{"formula": "structurally distorted (100)-oriented cubic TaN with a bare surface", "case": "surface Ta atom (bonded to 4 N, and to Se of the adsorbate; 0.6 Å below the adsorbate-free surface's top heavy atom) beside reacted H2Se (split into HSe (on Ta) and H (on N)), coverage 0.65 per nm²", "xc": "PBEsol ΔSCF on r2SCAN+rVV10 geometries", "remark": "its lab check passed, but had no case like this; the thin slab distorts; the surface is metastable, as it has a lower form; the slab is probably too thin, so it may be 0.4 eV off; other products may be lower", "Ta 4f7/2 core-level shift with respect to the substrate line [eV]": -0.62}
{"formula": "hydroxylated hexagonal La2O3(0001) with a surface OH concentration of 10.0 × 10¹⁴ cm⁻²", "case": "Ta atom (in Cl4Ta; bonded to 4 Cl, and to O of the surface) of the adsorbed product of the step O-H* + TaCl5 → O-TaCl4* + HCl, coverage 0.83 per nm²", "xc": "PBEsol ΔSCF on r2SCAN+rVV10 geometries", "remark": "not checked against measurements; one of several forms of this termination; the surface is metastable, as it has a lower form; the product may have lower forms; a little less sure, as it converged slowly; less sure for a transition metal in a compound", "Ta 4f7/2 core-level shift with respect to Ta bound to 5 Cl atoms in gaseous TaCl5 [eV]": -2.74}